{"formula": "IrPt2PdSi4", "sg": "Pm", "xc": "revTPSS", "near-Fermi-level density of states (DOS, window half-width ≈ 0.4 eV) [states/eV per atom]": 0.236}
{"formula": "Hf4C3Sb", "sg": "P63/mmc", "case": "C-site P (P_C) (site 1 of 2), substituted fraction x = 1/18", "xc": "SG4", "remark": "doubtful", "near-Fermi-level density of states (DOS, window half-width ≈ 0.4 eV) [states/eV per atom]": 0.346}
{"formula": "Co5Al6", "sg": "C2/m", "case": "Co-site Fe (Fe_Co) (14-fold site), substituted fraction x = 1/15", "xc": "HISS", "near-Fermi-level density of states (DOS, window half-width ≈ 0.4 eV) [states/eV per atom]": 0.222}
{"formula": "MgZr3Ti2", "sg": "P4/mmm", "case": "Mg-site In (In_Mg), substituted fraction x = 1/4", "xc": "EV93", "near-Fermi-level density of states (DOS, window half-width ≈ 0.4 eV) [states/eV per atom]": 1.135}
{"formula": "cubic titanium trialuminide", "case": "Ti-site W (W_Ti), doped with 6.25% tungsten", "xc": "r²SCAN", "near-Fermi-level density of states (DOS, window half-width ≈ 0.4 eV) [states/eV per atom]": 0.516}
{"formula": "Ir4Co", "sg": "C2/m", "xc": "r²SCAN", "near-Fermi-level density of states (DOS, window half-width ≈ 0.4 eV) [states/eV per atom]": 0.904, "spin polarisation in the vicinity of the Fermi level [%]": -11.95, "highest spin moment of any atom [Bohr magnetons]": 1.985}
{"formula": "La2AsSe", "sg": "I41/amd", "case": "As-site Sb (Sb_As), substituted fraction x = 1/8", "xc": "MS1", "near-Fermi-level density of states (DOS, window half-width ≈ 0.4 eV) [states/eV per atom]": 0.406}
{"formula": "Nb2TaMo2W4", "sg": "C2/m", "xc": "r²SCAN", "near-Fermi-level density of states (DOS, window half-width ≈ 0.4 eV) [states/eV per atom]": 0.461, "enthalpy of mixing ΔH_mix from the C2/m end members Nb2TaW6 and Nb2TaMo6 [meV atom⁻¹]": -0.230}
{"formula": "β′-Mg9Si5", "case": "Si-site Mn (Mn_Si) (site 3 of 3), substituted fraction x = 1/10", "xc": "r²SCAN", "near-Fermi-level density of states (DOS, window half-width ≈ 0.4 eV) [states/eV per atom]": 0.249, "spin polarisation in the vicinity of the Fermi level [%]": -28.74, "net spin magnetic moment per cell [Bohr magnetons]": 4.511, "highest spin moment of any atom [Bohr magnetons]": 4.319}
{"formula": "NbTeS", "sg": "P2/m", "xc": "r2SCAN+D3(BJ)", "near-Fermi-level density of states (DOS, window half-width ≈ 0.4 eV) [states/eV per atom]": 0.512, "enthalpy of mixing ΔH_mix from the P-3m1 end members NbTe2 and NbS2 [meV atom⁻¹]": -5.943}
{"formula": "WFe4Zn", "sg": "F-43m", "case": "Fe-site Au (Au_Fe), substituted fraction x = 1/16", "xc": "HSE06", "near-Fermi-level density of states (DOS, window half-width ≈ 0.4 eV) [states/eV per atom]": 0.389, "spin polarisation in the vicinity of the Fermi level [%]": 2.61, "net spin magnetic moment per cell [Bohr magnetons]": 35.45, "highest spin moment of any atom [Bohr magnetons]": 3.011}
{"formula": "HfRuPdGa", "sg": "I-4m2", "case": "neutral H interstitial (H_i), 32 atoms per supercell", "xc": "r²SCAN", "near-Fermi-level density of states (DOS, window half-width ≈ 0.4 eV) [states/eV per atom]": 0.302}